Computed values

## intermetallic CaMg₃Cd₂Bi₄ in C2/m
r2SCAN+rVV10 results
density: 6.75 g/cm³
cohesive energy: 2.42 eV/atom
states at Fermi level: 0.09 per eV per atom

## rhodium oxide Rh₄O₃ in R-3m
r²SCAN results
formation energy: -0.47 eV per atom

## Th₂Co₃P₂N₂ in I4mm
r2SCAN+rVV10 results
remark: the magnetic order is undecided
largest atomic moment: 0.85 μB
magnetisation: 0.00 T
size of the spin polarisation at Fermi level: 0.00 %
lead of parallel spins over the best other order: -3.6 meV per magnetic atom

## Co2PdZn2 in P4/mmm
r2SCAN+DMFT at 600 K with a fixed double counting, paramagnetic results
paramagnet's gap by DMFT: 0.0 eV
largest instantaneous local moment along one axis by DMFT: 1.50 μB
paramagnet's largest lasting local moment along one axis by DMFT: 0.71 μB

## Cs₄BiCu₆SbF₂₂ in Cm
r2SCAN+U results
gain of a spin spiral over the lowest collinear order: 1.5 meV per magnetic atom
angle from collinear of the spiral's nearest spins that turn: 76 °

## L11 PtCu in R-3m, (01-15) surface
r²SCAN results
work function: 5.00 eV

## barium calcium silicide BaCaSi in Pnma
HSE results
computed band gap: 0.66 eV

## CaMnO(SeO₃) in P-1
r2SCAN+U results
formation energy: -2.01 eV per atom

## intermetallic LaHf₄Mo₂ in Pm
r²SCAN results
density: 10.83 g/cm³
energy above competing phases: 72 meV/atom
cohesive energy: 5.81 eV/atom
states at Fermi level: 0.67 per eV per atom

## copper nickel tungsten sulfide Cu₂NiWS₅ in P2₁/m
r2SCAN+rVV10 results
volume: 16.3 Å³ per atom

## magnesium nickel manganese oxide Mg₆Ni₄Mn₅O₂₀ in C2
r2SCAN+U results
gain of a spin spiral over the lowest collinear order: 1.3 meV per magnetic atom
twist of the spin spiral: 214 ° per nm
period of the spin spiral: 17 Å

## RuSiO₄ in P2₁
r²SCAN results
density: 4.73 g/cm³
energy above competing phases: 61 meV/atom
cohesive energy: 5.77 eV/atom
states at Fermi level: 0.14 per eV per atom

## nickel manganese scandium oxide NiMnSc₂O₆ in R3
r2SCAN+U results
remark: the magnetic order is undecided
largest atomic moment: 2.57 μB
magnetisation: 0.11 T
lead of parallel spins over the best other order: -5 meV per magnetic atom

## indium tin antimonide InSn₃Sb in R-3m, (01-15)-oriented surface
r2SCAN+rVV10 results
surface energy: 0.69 J/m²

## divanadium phosphide in P-62m
r²SCAN results
volume: 12.5 Å³ per atom

## CrTeI in Pmmn
r2SCAN+rVV10 results
bulk modulus: 25 GPa